Computed values

- methylated amorphous SiO<sub>2</sub> with 2.8 Si-CH<sub>3</sub>/nm² and 1.4 OH/nm² (model of SiOCH), tricarbonyl(trimethylenemethane)ruthenium adsorbed on a full inhibitor layer of bis(dimethylamino)dimethylsilane (bound by SiMe2(NMe2)2 + H* → SiC4H12N* + C2H7N; 0.7 per nm²), 1.45 nm² cell: HSE06-D3(BJ)//r²SCAN+rVV10 (remark: not checked against measurements; one patch of a glass that a learned potential made; the slab may have a lower form) molecular adsorption energy (negative if bound) -0.67 eV
- bare Cu(111), MoO2Cl2 adsorbed on a full inhibitor layer of butanethiol (bound by BuSH → C4H9S* + ½ H2; 6.1 per nm²), 1.48 nm² cell: optB88-vdW//r²SCAN+rVV10 (remark: not checked against measurements) molecular adsorption energy (negative if bound) -0.64 eV